In7Te10 (space group R32), Li on In's site | r²SCAN+rVV10, against HSE06's band edges | acceptor level above the VBM 0.93 eV | ionisation energy of the defect's deepest level with respect to the closer band edge 0.79 eV
Ta$_{3}$GaSi (space group No. 26) | DFT-r2SCAN | volume 16 Å^3/atom
Ho2CuGe4O12 (space group P-1) | derived from a search for surface states (r²SCAN+rVV10) (remark: may differ on a face or cut of like energy; 4f levels left out) | semilocal E$_{g}$(surface)/E$_{g}$(bulk) 94 %
ScTi4N6 (space group Cmcm), (130) surface | DFT-r2SCAN | γ$_{surf}$ 1.6 J/m²